Calculated properties

[G₀W₀@r²SCAN, before the exciton] tetragonal RhVO₄ (I4₁md): theoretical G0W0 band gap without excitonic effects = 0.69 eV
[DFT-PBE] ilmenite-type MgGeO3 (R-3): density = 4.77 g/cm^3, energy above the convex hull of competing phases = 19 meV per atom, cohesive energy per atom = 5.02 eV atom⁻¹ [experimental value: density = 4.97 g/cm³ (ilmenite)]